First-principles data

Within HSE06 hybrid DFT, a chlorine-on-oxygen substitution paired with a hydrogen interstitial defect in sapphire (Al₂O₃) (lowest-energy structure taken separately for each charge) (remark: not checked against measurements) is found to have a lowest principal elastic dipole moment at charge 0 (positive sign: defect expands the lattice) of 15.2 eV, an intermediate eigenvalue of the elastic dipole tensor in charge state 0 (positive for lattice expansion) of 28.5 eV and a highest principal component of the elastic dipole tensor, P_max (charge state 0, positive for expansion of the host) of 35.7 eV.